Calculated properties

With PBEsol on r2SCAN+rVV10 geometries, we obtain for a shorted parallel-plate capacitor made of (0001)-oriented WZ Al₀.₆₇Sc₀.₃₃N and (111)-oriented, titanium-terminated TiN electrodes (8 cation planes thick, ordered alloy with zigzag chains of the rarer cation, rock-salt TiN strained to fit the film, single domain, with Ga in place of all the outermost cations at its top interface, polarized away from the top interface) (remark: not checked against measurements; the electrode is strained by up to 5.6%; an interface reacted; carriers spilled into the film in r2SCAN+rVV10, so barriers and fields reflect a pinned band edge, not the interface) a shift of the top interface's electron barrier from the stoichiometric interface's of -1.31 eV.
With LDA on r2SCAN+rVV10 geometries, we obtain for a short-circuited W(110)/Hf₀.₅Zr₀.₅O₂(001)/W(110) capacitor with a polar Pca2_1 film (8 cation planes thick, ordered alloy, bcc W strained to fit the film, abrupt single-domain model, polarization counted from cubic fluorite, with Ti in place of all the outermost cations at its top interface, polarized toward the top interface) (remark: not checked against measurements) a shift of the top interface's electron barrier from the stoichiometric interface's of 0.14 eV.
Calculations on a short-circuited Mo(110)/Hf₀.₅Zr₀.₅O₂(001)/Mo(110) capacitor with a polar Pca2_1 film (8 cation planes thick, ordered alloy, bcc Mo strained to fit the film, abrupt single-domain model, polarization counted from cubic fluorite, with Ti in place of all the outermost cations at its top interface, polarized away from the top interface) with LDA on r2SCAN+rVV10 geometries (remark: not checked against measurements) yield a shift of the top interface's electron barrier from the stoichiometric interface's of -0.29 eV.
With PBEsol on r2SCAN+rVV10 geometries, we obtain for the TiN/o-Hf₀.₅Zr₀.₅O₂/TiN stack in short circuit ((001)-oriented Pca2_1 film, N-terminated (111) electrodes) (ordered-alloy film 8 cation planes thick, rock-salt TiN strained to match it, abrupt single-domain model, polarization from the cubic fluorite reference, 1/2 fewer O per outermost cation at the top interface, P pointing away from the top interface) (remark: not checked against measurements; an electrode reconstructed in the reference capacitor) a shift of the top interface's electron barrier from the stoichiometric interface's of -0.25 eV.